First-principles data

- CuNi3 in Fmmm: r2SCAN+rVV10 electronic DOS in a window of about ±0.4 eV centered on the Fermi energy 0.951 states/eV per atom, spin polarization ratio near the Fermi energy -66.73 %, max. atomic spin moment ms 0.741 Bohr magnetons
- MgPt2Zn3 in Cmmm: r²SCAN electronic DOS in a window of about ±0.4 eV centered on the Fermi energy 0.300 states/eV per atom
- TaNbNi in Ima2: HSE electronic DOS in a window of about ±0.4 eV centered on the Fermi energy 0.726 states/eV per atom, Hill-averaged shear modulus GH 78.80 GPa, E_Hill 211.3 GPa, maximum phonon frequency at Γ (simulation cell) 345.2 cm-1, mixing energy relative to Ta2Ni and Nb2Ni in the I4/mcm structure 0.088 meV/atom, Poisson's ratio (Hill) 0.341
- Co9Ni2Ir in P-62m: GGA-PBEsol electronic DOS in a window of about ±0.4 eV centered on the Fermi energy 1.082 states/eV per atom, spin polarization ratio near the Fermi energy -31.00 %, Hill-averaged shear modulus GH 115.5 GPa, E_Hill 299.9 GPa, maximum phonon frequency at Γ (simulation cell) 297.6 cm-1, max. atomic spin moment ms 1.692 Bohr magnetons
- Hf2ZrTa3Ti6 in Cmmm, on the lattice of Hf2ZrTa3Mn6: GGA-PBEsol electronic DOS in a window of about ±0.4 eV centered on the Fermi energy 1.341 states/eV per atom
- Ba3CaP4As4 in Cm: GGA-PBEsol electronic DOS in a window of about ±0.4 eV centered on the Fermi energy 0.242 states/eV per atom, mixing energy relative to BaPAs and CaPAs in the P21/m structure 25.75 meV/atom
- Ti3Ta2NbC6 in P-3m1: r²SCAN electronic DOS in a window of about ±0.4 eV centered on the Fermi energy 0.285 states/eV per atom
- Ti6CuRu2Zn3 in Cmmm: AM05 electronic DOS in a window of about ±0.4 eV centered on the Fermi energy 0.743 states/eV per atom
- Ca2Pt3Zn in R-3m: HSE12s electronic DOS in a window of about ±0.4 eV centered on the Fermi energy 0.292 states/eV per atom
- Zr3PdZn2 in P4/mmm: r2SCAN+D3(BJ)-ATM electronic DOS in a window of about ±0.4 eV centered on the Fermi energy 0.720 states/eV per atom
- LaW2SiGeC in P4mm: rev-vdW-DF2 electronic DOS in a window of about ±0.4 eV centered on the Fermi energy 0.454 states/eV per atom, mixing energy relative to LaW2Si2C and LaW2Ge2C in the P4/mmm structure -5.444 meV/atom
- CaEuPdPtGe6 in Amm2: HSE electronic DOS in a window of about ±0.4 eV centered on the Fermi energy 0.287 states/eV per atom, spin polarization ratio near the Fermi energy 1.64 %, max. atomic spin moment ms 6.954 Bohr magnetons, mixing energy relative to Eu2PdPtGe6 and Ca2PdPtGe6 in the Amm2 structure 0.463 meV/atom
- Ce2Fe3CoP4 in C222: optB86b-vdW (remark: doubtful) electronic DOS in a window of about ±0.4 eV centered on the Fermi energy 1.743 states/eV per atom
- YLu3Zr2P6 in Amm2, +0.75% biaxial strain in the (010) plane: SOGGA electronic DOS in a window of about ±0.4 eV centered on the Fermi energy 0.273 states/eV per atom
- Ba4ZnAu in P4/mmm: WC electronic DOS in a window of about ±0.4 eV centered on the Fermi energy 1.020 states/eV per atom
- Ag4Br2I3Cl3 in Cm: DFT-LDA electronic DOS in a window of about ±0.4 eV centered on the Fermi energy 0.627 states/eV per atom
- TaSnSe4 in P2/m: MS1 electronic DOS in a window of about ±0.4 eV centered on the Fermi energy 0.338 states/eV per atom
- Ti6Nb3NiPd2 in Cmmm, +3.38% shear strain between [100] and [001]: BLYP electronic DOS in a window of about ±0.4 eV centered on the Fermi energy 1.062 states/eV per atom
- W3Ta8Mo in Immm, at 4 GPa: GGA-PBEsol electronic DOS in a window of about ±0.4 eV centered on the Fermi energy 0.920 states/eV per atom
- HfZrV10 in C2/m: HSE electronic DOS in a window of about ±0.4 eV centered on the Fermi energy 1.117 states/eV per atom
- NbSn2PtSe8 in P2/m, on the lattice of NbSn2PtS8: HSE12s electronic DOS in a window of about ±0.4 eV centered on the Fermi energy 0.229 states/eV per atom
- ZrW3Se7Te in P3m1: rVV10 electronic DOS in a window of about ±0.4 eV centered on the Fermi energy 0.211 states/eV per atom, Hill-averaged shear modulus GH 24.68 GPa, E_Hill 62.93 GPa, second-order elastic constant C11 136.9 GPa, second-order elastic constant C12 46.57 GPa, second-order elastic constant C13 12.73 GPa
- Ta2Nb2Ru in I4/mmm: DFT-LDA electronic DOS in a window of about ±0.4 eV centered on the Fermi energy 0.649 states/eV per atom
- TaV2C3 in P-6m2: PBEsol+SOC electronic DOS in a window of about ±0.4 eV centered on the Fermi energy 0.770 states/eV per atom, max. atomic spin moment ms 0.539 Bohr magnetons, largest absolute orbital contribution to an atom's magnetic moment 0.019 Bohr magnetons